Calculated properties

| Crystal | Case | Theory | Remark | 0/-1 CTL referenced to the VBM of amorphous HfO2 [eV] |
|---|---|---|---|---|
| Al replacing Hf near the interface of an amorphous HfO2 layer on amorphous SiO2 | 7-coordinated site (all O) in amorphous HfO2, 0.2 Å away from interface 2 | TASK | one site in one model; the glass itself may hold the carrier; not converged with the cell's size; the same calculation in HSE06 missed its lab check | 0.11 |